Simulation summary

When the neutral V_Ga defect (5-fold site) in La-Ir-Pd-Ga compound LaIrPdGa2 (P4/nmm, No. 129) (30-site supercell) is calculated with PBEsol, the mean outward shift of the defect site's first shell of neighbours is -0.456 Å and the largest shift of a host atom is 1.296 Å.
We ran r2SCAN on the neutral Va_O defect (site 1 of 2) in Mo2VO6 (molybdenum vanadium oxide) (P42/mnm, No. 136) (36-site supercell) and found that its mean outward shift of the defect site's first shell of neighbours is -0.095 Å and its largest shift of a host atom is 0.140 Å.
When a neutral Ni vacancy in PtNi4 (I4/m) (30-atom cell) is calculated with r2SCAN, the mean outward shift of the defect site's first shell of neighbours is -0.022 Å and the largest shift of a host atom is 0.050 Å.
When the neutral Sn_Ge defect in GeSi3C3Sn (Pm, No. 6) (32-site supercell) is calculated with r2SCAN, the mean outward shift of the defect site's first shell of neighbours is 0.123 Å and the largest shift of a host atom is 0.140 Å.
We ran r2SCAN on the neutral V_O defect (site 2 of 3) in MgY2ZrO6 (magnesium yttrium zirconium oxide) (P21/c, No. 14) (40-site supercell) and found that its mean outward shift of the defect site's first shell of neighbours is 0.024 Å and its largest shift of a host atom is 0.091 Å.
When the neutral V_Al defect (14-fold site) in Ru-Ni-Al compound RuNi4Al5 (P4/m, No. 83) (30-site supercell) is calculated with r2SCAN, the mean outward shift of the defect site's first shell of neighbours is -0.024 Å and the largest shift of a host atom is 0.042 Å.
We ran r2SCAN on the neutral Va_Mo defect in VMo4Ge3 (vanadium molybdenum germanide) (C2/c, No. 15) (32-site supercell) and found that its mean outward shift of the defect site's first shell of neighbours is -0.046 Å and its largest shift of a host atom is 0.249 Å.
When the neutral Pt_Cu defect (next to 7 Cu and 5 Pt) in Pt-Ni-Cu compound Pt3NiCu4 (Amm2, No. 38) (32-site supercell) is calculated with r2SCAN, the mean outward shift of the defect site's first shell of neighbours is 0.032 Å and the largest shift of a host atom is 0.082 Å.
When the neutral Si_Ni defect (13-fold site) in Ni2Si (nickel silicide) (Pmmn, No. 59) (36-site supercell) is calculated with r2SCAN, the mean outward shift of the defect site's first shell of neighbours is -0.006 Å and the largest shift of a host atom is 0.159 Å.
When the neutral V_Te defect (site 4 of 6) in HfZrPtTe6 (hafnium zirconium platinum telluride) (P3m1, No. 156) (36-site supercell) is calculated with r2SCAN+D3(BJ), the mean outward shift of the defect site's first shell of neighbours is 0.109 Å and the largest shift of a host atom is 0.109 Å.
We ran r2SCAN on the neutral V_Ba defect in Ba2ScPbO6 (barium scandium lead oxide) (Fm-3m, No. 225) (30-site supercell) and found that its mean outward shift of the defect site's first shell of neighbours is 0.098 Å and its largest shift of a host atom is 0.150 Å.
We ran r2SCAN on a neutral Mg-on-Si antisite (next to 3 Cu and 6 Mg) in MgCuSi (P31m) (27-atom cell) and found that its mean outward shift of the defect site's first shell of neighbours is 0.148 Å and its largest shift of a host atom is 0.173 Å.
When the neutral Pt_Co defect in Sc-Co-Pt compound Sc2Co3Pt (R-3m, No. 166) (24-site supercell) is calculated with PBEsol, the mean outward shift of the defect site's first shell of neighbours is 0.046 Å and the largest shift of a host atom is 0.107 Å.
We ran r2SCAN on a neutral Hg vacancy (next to 1 Se and 3 Te) in Hg2Zn2SeTe3 (P3m1) (32-atom cell) and found that its mean outward shift of the defect site's first shell of neighbours is -0.294 Å and its largest shift of a host atom is 0.305 Å.
When a neutral Pt vacancy in TiMn2Pt (P4/mmm) (32-atom cell) is calculated with r2SCAN, the mean outward shift of the defect site's first shell of neighbours is 0.013 Å and the largest shift of a host atom is 0.033 Å.
We ran r2SCAN on the neutral V_Pt defect (site 2 of 5) in Mg-Pt-Ag compound Mg3Pt12Ag (P4/mmm, No. 123) (32-site supercell) and found that its mean outward shift of the defect site's first shell of neighbours is -0.013 Å and its largest shift of a host atom is 0.026 Å.
When the neutral V_Pb defect (site 3 of 3) in Pb3TeO4I2 (C2, No. 5) (30-site supercell) is calculated with r2SCAN, the mean outward shift of the defect site's first shell of neighbours is 0.199 Å and the largest shift of a host atom is 0.336 Å.
When the neutral V_O defect in Y3ZrO (yttrium zirconium oxide) (Pm-3m, No. 221) (40-site supercell) is calculated with r2SCAN, the mean outward shift of the defect site's first shell of neighbours is 0.112 Å and the largest shift of a host atom is 0.112 Å.
We ran r2SCAN on the neutral V_Y defect (next to 3 Se and 3 Te) in Y8PTe4Se3 (R-3m, No. 166) (32-site supercell) and found that its mean outward shift of the defect site's first shell of neighbours is -0.018 Å and its largest shift of a host atom is 0.116 Å.
When the neutral V_In defect (3-fold site) in Ba-Pt-In compound BaPtIn5 (P4/mmm, No. 123) (28-site supercell) is calculated with r2SCAN, the mean outward shift of the defect site's first shell of neighbours is -0.375 Å and the largest shift of a host atom is 1.437 Å.
When the neutral V_S defect (next to 2 La and 4 Tl) in LaTl5S4 (lanthanum thallium sulfide) (P-1, No. 2) (30-site supercell) is calculated with r2SCAN, the mean outward shift of the defect site's first shell of neighbours is 0.099 Å and the largest shift of a host atom is 0.565 Å.
When the neutral V_Zr defect in ZrNbGe2Sb2 (P4mm, No. 99) (24-site supercell) is calculated with r2SCAN, the mean outward shift of the defect site's first shell of neighbours is -0.033 Å and the largest shift of a host atom is 0.157 Å.
We ran r2SCAN on a neutral Pd vacancy (4-fold site) in PdAgO2 (C2/m) (24-atom cell) and found that its mean outward shift of the defect site's first shell of neighbours is 0.073 Å and its largest shift of a host atom is 0.085 Å.
When a neutral Ta vacancy in TiTaAl4 (I-4m2) (24-atom cell) is calculated with r2SCAN, the mean outward shift of the defect site's first shell of neighbours is -0.024 Å and the largest shift of a host atom is 0.065 Å.